Compound & Symmetry & System & Theory & Remark & Result \\
\hline
ordered Zn$_{0.5}$Hg$_{0.5}$S$_{0.25}$Se$_{0.75}$ & P3m1 & +2.4% equibiaxial strain in (0001), other strain components zero & PBEsol+U & - & energy relative to the unstrained structure 10.03 meV/atom; average in-plane stress (tensile positive) 2.753 GPa \\
Mo2IrO6 & P-3m1 & - & rMS-RPBEl & not the ground state & magnetic moment 0.44 μB/atom \\